When orthorhombic Ba3CuAu2 [Pnma, orthorhombic] is calculated with r2SCAN meta-GGA, the calculated band gap is 0.00 eV. When tetragonal La2Ni2In [P4/mbm, tetragonal] is calculated with r2SCAN meta-GGA, the states at the Fermi level is 0.68 per eV per atom. When CaAu2BiSb [P21/m] is calculated with r2SCAN+rVV10, the interband ε2 (0.5 eV) is 31, the interband ε2 (0.75 eV) is 32, the interband ε2 (1 eV) is 33, the interband ε2 (1.25 eV) is 33, the interband ε2 (1.5 eV) is 28 and the interband ε2 (2 eV) is 22. When orthorhombic Zr3Mn4Ge4 [Immm, orthorhombic] is calculated with r2SCAN meta-GGA (remark: metallic, and in good metals electrons carry most of the heat), the bulk over shear modulus is 1.45, the longitudinal sound speed is 5.46 km/s, the transverse sound speed is 3.27 km/s, the mean sound speed is 3.62 km/s, the Debye temperature is 422 K and the minimum lattice thermal conductivity is 1.0 W/(m K).